diamond cubic Si (space group Fd-3m), Se on Si's site next to a vacancy of Si, charge -1, spin 1/2, about Cs symmetry, nucleus: Si with 4 Si at 2.36 to 2.40 Å, 4.12 Å from the atom with the most spin, mean of 2 alike by DD-PBE0 on HSE06 geometries (remark: sensitive to the k-mesh; rough, as it's sensitive to the k-mesh; the isotropic part lacks core polarization) -> isotropic ²⁹Si hyperfine coupling a -26.0 MHz, axial ²⁹Si hyperfine coupling b (A∥ = a + 2b) -3.72 MHz